Simulation summary

orthorhombic Ga₂NSb [No. 26] was studied in PBEsol, where its average DOS within approximately ±0.2 eV of the Fermi level equals 0.226 states/eV per atom.
tetragonal GaSrN [No. 129] (under uniaxial strain of -3% in the [100] direction, other dimensions fixed) was studied in mBEEF, where its average DOS within approximately ±0.2 eV of the Fermi level equals 0.169 states/eV per atom, its total energy per atom referenced to zero strain equals 4.519 meV/atom and its uniaxial normal stress (compression negative) equals -2.526 GPa.